{"compound": "tetragonal BaMg2Si2", "space_group": "I4/mmm, no. 139", "system": "(100) surface, d_slab = 11.5 Å", "method": "HSEsol", "calculated energy gap [eV]": 0.00}
{"compound": "tetragonal Zr2TiZn3", "space_group": "P4/mmm, no. 123", "system": "(101) surface, d_slab = 12.2 Å", "method": "vdW-DF3-opt1", "DOS near EF (about ±0.2 eV) [states/eV per atom]": 0.968}
{"compound": "rhombohedral Co3Ga3Ge", "space_group": "R-3m, no. 166", "system": "neutral germanium-site vacancy (VGe), 28-atom supercell, elemental reference states", "method": "DFT-HSE06", "remark": "doubtful: it includes the strain energy of another functional's geometry", "E_f [eV]": 1.95}
{"compound": "monoclinic Ti8N3O2", "space_group": "C2/m, no. 12", "system": "(110) surface, d_slab = 15.1 Å", "method": "DFT-r2SCAN", "DOS near EF (about ±0.2 eV) [states/eV per atom]": 0.666}
{"compound": "WZnAl2", "space_group": "I-4m2", "method": "DFT-r2SCAN", "lattice parameter a [Å]": 3.703, "unit-cell parameter c [Å]": 8.457, "mass per unit volume [g/cm3]": 8.684, "mean nearest-neighbour distance [Å]": 2.618, "minimum nearest-neighbour distance [Å]": 2.618}
{"compound": "rhombohedral Hf4InTe8", "space_group": "R-3m, no. 166", "system": "neutral tellurium interstitial (Te_i), 52-atom supercell, elemental reference states", "method": "DFT-r2SCAN", "E_f [eV]": 1.14}
{"compound": "trigonal potassium hexahydridosilicate", "space_group": "P-3m1, no. 164", "method": "DFT-HSE06", "calculated energy gap [eV]": 2.74}
{"compound": "triclinic W4O6I5Br3", "space_group": "P1, no. 1", "method": "r2SCAN+rVV10", "mass per unit volume [g/cm3]": 6.352, "mean nearest-neighbour distance [Å]": 2.226, "lattice parameter a [Å]": 7.454, "b lattice parameter [Å]": 8.394, "unit-cell parameter c [Å]": 9.093, "average I nearest-neighbor distance [Å]": 2.746}
{"compound": "In4AlP4As", "space_group": "Imm2", "system": "Ru substituting for In (site 3 of 4), 1 in 20", "method": "DFT-r2SCAN", "total spin moment per cell [μ_B]": 1, "largest local magnetic moment (spin contribution) [μ_B]": 0.441}
{"compound": "Ti2Ni2GeSi", "space_group": "Pmc21", "method": "DFT-r2SCAN", "DOS near EF (about ±0.4 eV) [states/eV per atom]": 0.484}
{"compound": "monoclinic In3NAsSb", "space_group": "Cm, no. 8", "method": "r2SCAN+SOC", "DOS near EF (about ±0.2 eV) [states/eV per atom]": 0.090}
{"compound": "tetragonal Ir3Co4Pt", "space_group": "P4mm, no. 99", "system": "(110) surface, d_slab = 5.6 Å", "method": "DFT-r2SCAN", "γ_surf [J/m²]": 2.56}
{"compound": "Pt2Ag", "space_group": "P-3m1", "system": "(10-11) surface, 13.6 Å film", "method": "HISS", "calculated energy gap [eV]": 0.00}
{"compound": "monoclinic La2Rh2Zn", "space_group": "C2/c, no. 15", "system": "(001) surface, d_slab = 11.5 Å", "method": "DFT-r2SCAN", "mean nearest-neighbour distance [Å]": 2.593, "slab thickness d between the centres of the outermost atoms [Å]": 10.58, "minimum nearest-neighbour distance [Å]": 2.428}
{"compound": "tetragonal Ti3Ru2", "space_group": "P4/mmm, no. 123", "method": "DFT-r2SCAN", "calculated energy gap [eV]": 0.00}
{"compound": "Rb2NbVO2I8", "space_group": "P-1", "method": "HSE06+D3(BJ)", "largest local magnetic moment (spin contribution) [μ_B]": 1.131}